First-principles data

Compound; Symmetry; System; Method; Remark; Result
Pt2Cu; C2/m, No. 12; (30-1) surface; r2SCAN+rVV10; -; surface formation energy 2.05 J m-2
Mg2ZnO3; P4/mmm, No. 123; -; HSE06; -; "calculated minimum vertical gap between the valence and conduction bands 4.53 eV; ρ 4.75 g cm⁻³; energy relative to the most stable decomposition products 42 meV per atom"
geikielite (MgTiO3); R-3, No. 148; ion: Cu, by: interstitial, directions: 1; HSE06 (on a learned potential's structures, which DFT didn't relax again where its forces were small, with any size correction from that potential's own relaxations, and in HSE06's lattice); -; copper interstitial migration energy along the most favorable pathway (HSE06) 1.75 eV
fluorite-type CuAl2; Fm-3m, No. 225; (311) surface; r²SCAN; -; surface formation energy 1.58 J m-2
SrLa2UO7; Cmcm; -; PBE0; -; magnetic moment per atom 0.00 μB/atom
CrWSiO8; C2221, No. 20; -; HSE06; -; calculated band gap 2.61 eV
CaNiO3; Pnma, No. 62; -; r2SCAN, with faces that a learned potential relaxed and DFT didn't; -; nanoparticle formation energy ΔEf at a size of 5 nm, using slab models relaxed only with a machine-learned interatomic potential -1.816 eV atom⁻¹
Sc16SnSi15O56; R-3c, No. 167; -; r²SCAN; -; formation energy from the elements -3.32 eV atom⁻¹
Cs2Pb2O3; I41/a, No. 88; -; HSE06; -; "calculated minimum vertical gap between the valence and conduction bands 3.32 eV; calculated E_gap with SO coupling 3.19 eV; ρ 4.71 g cm⁻³; energy relative to the most stable decomposition products 44 meV per atom"
MgNb2O4; Cc; -; r²SCAN; -; bulk modulus 171 GPa
Li2Ga2TiGeO8; P212121, No. 19; -; HSE06; -; "calculated minimum vertical gap between the valence and conduction bands 5.04 eV; calculated E_gap with SO coupling 5.04 eV"
LaPtCd2; Cmcm; (113) surface; r2SCAN+rVV10; -; surface formation energy 1.25 J m-2
LaBeGe; P63/mmc; -; r²SCAN; -; bulk modulus 82 GPa
DyRuSi2; P21/m, No. 11; -; r²SCAN; -; bulk modulus 142 GPa
Tl2Sc6Sb3Te6; P63/mcm, No. 193; -; r²SCAN; -; formation energy from the elements -1.12 eV atom⁻¹
Ba2Sc8Ir5Cu3; I4/mmm, No. 139; -; r²SCAN; -; average volume per atom 22.5 Å³ per atom
CdBeTe2; I-42d; -; a search for surface states (r2SCAN); may differ on a face or cut of like energy; semilocal-DFT surface bandgap 2.30 eV
HfCu6Zn2Ga4; Immm; (001) surface; r²SCAN; on the HfCu2Ga2 side of (001), with the saddle 0.41 eV below the gas; dissociative adsorption barrier of gas-phase NH3 (r2SCAN) 0.00 eV
Y2CdSe4; Pnma; (100) surface; r2SCAN+rVV10; -; surface formation energy 0.72 J m-2
TiTaSi4; F222; -; r²SCAN; -; average volume per atom 14.2 Å³ per atom
Ca6Y2O9; P-31m, No. 162; ion: Cu, by: interstitial, directions: 1; r2SCAN (on a learned potential's structures, which DFT didn't relax again where its forces were small, with any size correction from that potential's own relaxations); -; Em (Cu_i, lowest-barrier path) 3.49 eV
Sr19CuIn12; Pm, No. 6; -; r²SCAN; -; "ρ 4.18 g cm⁻³; energy relative to the most stable decomposition products 42 meV per atom; cohesive energy (E_coh) 2.50 eV atom⁻¹; electronic density of states at the Fermi level N(EF) 0.61 per eV per atom"
Al3VO6; C2, No. 5; ion: H, by: interstitial, directions: 1; r2SCAN+U (on a learned potential's structures, which DFT didn't relax again where its forces were small, with any size correction from that potential's own relaxations); -; Em (H_i, lowest-barrier path) 0.15 eV
Co3NiSi8; P4/mmm; -; r²SCAN; -; magnetic moment per atom 0.00 μB/atom
Sr3Ni4Ir2As6; Immm, No. 71; -; r²SCAN; -; formation energy from the elements -0.71 eV atom⁻¹
Ac2MgZrTe6; P21/c, No. 14; (10-1) surface, slab: large; the study of adsorption in HSE06 (starting from r2SCAN+rVV10's structures); -; energy of adsorption of CO from the Heyd–Scuseria–Ernzerhof (HSE06) functional -0.41 eV
YRuSi2; Cmcm; (061) surface; r²SCAN; -; WF 4.11 eV
calcium ferrite-type SrSc2O4; -; (101) surface; r²SCAN; -; surface formation energy 1.48 J m-2
Rb2CaBr2F2; I4/mmm, No. 139; -; r2SCAN+rVV10; -; "ρ 3.81 g cm⁻³; cohesive energy (E_coh) 4.11 eV atom⁻¹"
AlSi4C4N; Cmc21, No. 36; -; r²SCAN; -; "ρ 3.23 g cm⁻³; energy relative to the most stable decomposition products 27 meV per atom; cohesive energy (E_coh) 6.29 eV atom⁻¹"
Ga12Al11ReN24; R3, No. 146; -; r²SCAN; -; formation energy from the elements -0.98 eV atom⁻¹
Ruddlesden-Popper Sr3Fe2O6; -; -; r2SCAN+U, at 300 K with vibrations; -; V(300 K) from r2SCAN+U including phonons 14.03 Å³ per atom